Calculations on As on Si's site next to B on Si's site in α-quartz SiO2 (space group P3221) (charge -1, spin 1/2, about C1 symmetry, nucleus: O with 1 Si at 1.60 Å and 1 As at 1.89 Å, 1.89 Å from the atom with the most spin) with DD-PBE0 on HSE06 geometries (remark: this charge is never the stable one) yield an isotropic ¹⁷O hyperfine coupling a of -166 MHz, an axial ¹⁷O hyperfine coupling b (A∥ = a + 2b) of -37.4 MHz, a quadrupole coupling eQVzz/h of ¹⁷O of -6.00 MHz and a net spin on the atom (in its Voronoi cell) of 0.221 electrons.

Calculations on a V$_\text{O}$-Li$_\text{Zn}$ pair in InGaZnO$_4$ (space group #10) (Ga and Zn ordered in rows, charge 0, spin 1/2, on the O site with 3 In and 1 Zn at a mean 2.12 Å, about Cs symmetry, nucleus: O with 1 Zn at 2.03 Å and 3 In at 2.13 to 2.19 Å, 3.94 Å from the atom with the most spin) with r²SCAN on HSE06 geometries (remark: this charge is never the stable one; in a test radical the isotropic part was over 25% off the all-electron value) yield an isotropic ¹⁷O hyperfine coupling a of -76.2 MHz and an axial ¹⁷O hyperfine coupling b (A∥ = a + 2b) of -10.9 MHz.

With DD-PBE0 on HSE06 geometries, we obtain for N$_\text{O}$ in anatase TiO$_2$ (charge 0, spin 1/2, about C2v symmetry, nucleus: O with 3 Ti at 1.91 to 1.97 Å, 3.83 Å from the atom with the most spin, mean of 2 alike) (remark: this charge is never the stable one) an isotropic ¹⁷O hyperfine coupling a of 1.74 MHz, an axial ¹⁷O hyperfine coupling b (A∥ = a + 2b) of 0.27 MHz, a quadrupole coupling eQVzz/h of ¹⁷O of -0.92 MHz and a net spin on the atom (in its Voronoi cell) of 0.000 electrons.

With HSE06, we obtain for Zn$_\text{Si}$ in Si$_2$N$_2$O (space group #36) (charge +1, spin 3/2, about C1 symmetry, nucleus: O with 1 Si at 1.58 Å and 1 Zn at 1.81 Å, 2.97 Å from the atom with the most spin) (remark: not fully relaxed) an isotropic ¹⁷O hyperfine coupling a of -4.36 MHz, an axial ¹⁷O hyperfine coupling b (A∥ = a + 2b) of -2.96 MHz, a quadrupole coupling eQVzz/h of ¹⁷O of -4.00 MHz, a field-gradient asymmetry η of 0.55, a net spin on the atom (in its Voronoi cell) of 0.054 electrons and a net s spin on the atom (in its PAW sphere) of 0.002 electrons.

Calculations on interstitial Fe in monoclinic HfO2 (space group P21/c) (charge +1, spin 3/2, about Ci symmetry, nucleus: O with 1 Fe at 2.01 Å and 3 Hf at 2.09 to 2.18 Å, 2.01 Å from the atom with the most spin, mean of 2 alike) with HSE06 yield an isotropic ¹⁷O hyperfine coupling a of -9.84 MHz, an axial ¹⁷O hyperfine coupling b (A∥ = a + 2b) of -1.91 MHz, a net spin on the atom (in its Voronoi cell) of 0.044 electrons, a net s spin on the atom (in its PAW sphere) of 0.003 electrons and a net p spin on the atom (in its PAW sphere) of 0.032 electrons.

With PBEsol on HSE06 geometries, we obtain for a H$_\text{i}$-V$_\text{O}$ pair in baddeleyite (ZrO$_2$) (charge -2, spin 1/2, on the O site with 4 Zr at a mean 2.21 Å, about C1 symmetry, nucleus: O with 4 Zr at 2.10 to 2.31 Å and 1 H at 2.27 Å, 4.05 Å from the atom with the most spin) an isotropic ¹⁷O hyperfine coupling a of -1.32 MHz, an axial ¹⁷O hyperfine coupling b (A∥ = a + 2b) of -2.07 MHz and a net spin on the atom (in its Voronoi cell) of 0.029 electrons.

With r²SCAN on HSE06 geometries, we obtain for interstitial Cu in α-Al2O3 (space group R-3c) (charge +3, spin 1, about S6 symmetry, nucleus: O with 4 Al at 1.91 to 2.12 Å and 1 Cu at 1.92 Å, 1.92 Å from the atom with the most spin, mean of 6 alike) (remark: in a test radical the isotropic part was over 25% off the all-electron value) an isotropic ¹⁷O hyperfine coupling a of -21.6 MHz and an axial ¹⁷O hyperfine coupling b (A∥ = a + 2b) of -14.9 MHz.

With r²SCAN on HSE06 geometries, we obtain for a vacancy of Si in HfSiO4 (space group I41/amd) (charge 0, spin 1, about C1 symmetry, nucleus: O with 1 Si at 1.63 Å and 2 Hf at 2.15 to 2.23 Å, 3.28 Å from the atom with the most spin) (remark: a lower, rearranged state exists; the state is in doubt; in a test radical the isotropic part was over 25% off the all-electron value) an isotropic ¹⁷O hyperfine coupling a of -2.17 MHz and an axial ¹⁷O hyperfine coupling b (A∥ = a + 2b) of -1.64 MHz.

Calculations on a V$_\text{Zr}$-V$_\text{O}$ pair in ordered Hf$_{0.5}$Zr$_{0.5}$O$_2$ (space group #7) (polar orthorhombic phase, Hf and Zr in alternate (001) planes, charge -1, spin 1/2, on the O site with 1 Hf and 2 Zr at a mean 2.11 Å, about C1 symmetry, nucleus: O with 2 Hf at 2.10 to 2.11 Å and 1 Zr at 2.11 Å, 2.7 Å from the atom with the most spin) with HSE06 (remark: this charge is never the stable one) yield an isotropic ¹⁷O hyperfine coupling a of -5.85 MHz, an axial ¹⁷O hyperfine coupling b (A∥ = a + 2b) of -3.84 MHz, a quadrupole coupling eQVzz/h of ¹⁷O of 1.29 MHz, a field-gradient asymmetry η of 0.41, a net spin on the atom (in its Voronoi cell) of 0.020 electrons and a net s spin on the atom (in its PAW sphere) of 0.001 electrons.

With r²SCAN on HSE06 geometries, we obtain for V$_\text{O}$ in A-type La$_2$O$_3$ (charge +1, spin 1/2, on the O site with 6 La at a mean 2.73 Å, about D3d symmetry, nucleus: O with 4 La at 2.36 to 2.48 Å, 2.36 Å from the atom with the most spin, mean of 6 alike) (remark: in a test radical the isotropic part was over 25% off the all-electron value) an isotropic ¹⁷O hyperfine coupling a of -2.85 MHz and an axial ¹⁷O hyperfine coupling b (A∥ = a + 2b) of -1.07 MHz.

Calculations on N$_\text{O}$ in MgO (charge 0, spin 1/2, about D3d symmetry, nucleus: O with 6 Mg at 2.10 to 2.12 Å, 2.96 Å from the atom with the most spin, mean of 6 alike) with r²SCAN on HSE06 geometries (remark: in a test radical the isotropic part was over 25% off the all-electron value) yield an isotropic ¹⁷O hyperfine coupling a of -7.56 MHz and an axial ¹⁷O hyperfine coupling b (A∥ = a + 2b) of -5.18 MHz.

With DD-PBE0 on HSE06 geometries, we obtain for F on O's site in alpha-quartz GeO2 (space group P3121) (charge 0, spin 1/2, about C1 symmetry, nucleus: O with 2 Ge at 1.74 to 1.77 Å, 1.77 Å from the atom with the most spin) (remark: this charge is never the stable one) an isotropic ¹⁷O hyperfine coupling a of -85.7 MHz, an axial ¹⁷O hyperfine coupling b (A∥ = a + 2b) of -20.3 MHz, a quadrupole coupling eQVzz/h of ¹⁷O of -6.77 MHz and a net spin on the atom (in its Voronoi cell) of 0.120 electrons.

With DD-PBE0 on HSE06 geometries, we obtain for a V$_\text{Zn}$-In$_\text{Zn}$ pair in ZnO (charge +1, spin 1, about Cs symmetry, nucleus: O with 3 Zn at 1.91 to 1.94 Å, 3.56 Å from the atom with the most spin) an isotropic ¹⁷O hyperfine coupling a of -2.21 MHz, an axial ¹⁷O hyperfine coupling b (A∥ = a + 2b) of -2.06 MHz, a quadrupole coupling eQVzz/h of ¹⁷O of 3.20 MHz and a net spin on the atom (in its Voronoi cell) of 0.025 electrons.

With r²SCAN on HSE06 geometries, we obtain for Ga$_\text{i}$ in monoclinic Ga$_2$O$_3$ (charge +2, spin 1/2, about Cs symmetry, nucleus: O with 3 Ga at 1.82 to 1.84 Å, 1.82 Å from the atom with the most spin) (remark: this charge is never the stable one; in a test radical the isotropic part was over 25% off the all-electron value) an isotropic ¹⁷O hyperfine coupling a of -86.0 MHz and an axial ¹⁷O hyperfine coupling b (A∥ = a + 2b) of -7.71 MHz.

Calculations on an O$_\text{N}$-C$_\text{Si}$ pair in β-Si$_3$N$_4$ (charge 0, spin 1/2, on the N site with 3 Si at a mean 1.73 Å, about Cs symmetry, nucleus: O with 2 Si at 1.64 Å, part of the defect, 2.79 Å from the atom with the most spin) with HSE06 yield an isotropic ¹⁷O hyperfine coupling a of 0.25 MHz, an axial ¹⁷O hyperfine coupling b (A∥ = a + 2b) of -0.36 MHz, a quadrupole coupling eQVzz/h of ¹⁷O of -5.66 MHz, a field-gradient asymmetry η of 0.19 and a net spin on the atom (in its Voronoi cell) of 0.001 electrons.

Calculations on an O$_\text{i}$-H$_\text{i}$ pair in bixbyite In$_2$O$_3$ (charge 0, spin 1/2, about C1 symmetry, nucleus: O with 4 In at 2.16 to 2.22 Å, 2.52 Å from the atom with the most spin) with DD-PBE0 on HSE06 geometries (remark: this charge is never the stable one) yield an isotropic ¹⁷O hyperfine coupling a of -22.6 MHz, an axial ¹⁷O hyperfine coupling b (A∥ = a + 2b) of -16.7 MHz, a quadrupole coupling eQVzz/h of ¹⁷O of -1.11 MHz and a net spin on the atom (in its Voronoi cell) of 0.094 electrons.